Simulation summary

film of Ir(111) on TiO2(001) (anatase structure) by r²SCAN+rVV10 (remark: this method failed a lab check: a work of adhesion's change between two substrates) => W_sep 1.27 J/m^2, work of adhesion Wad (at most 2γ_metal) 1.27 J/m^2, Young–Dupré contact angle 124 degrees
Cmc21 Bi2SiO5(110) on Pnma La2TiO5(001) by r²SCAN+rVV10 with HSE06 band edges => valence band offset Ev(Bi2SiO5) − Ev(La2TiO5) 0.74 eV
AlInAs2(112) [zincblende (110)]/BeTe(110) by r²SCAN+rVV10 => W_sep 1.38 J/m^2, d_min across the interface 2.21 Å, interfacial dipole shift -0.01 eV
TiSe/ZnTe(001) Schottky contact by r²SCAN with HSE06 band edges (remark: this method failed its lab check) => Schottky barrier height for electrons 1.35 eV, Schottky barrier height for holes 0.61 eV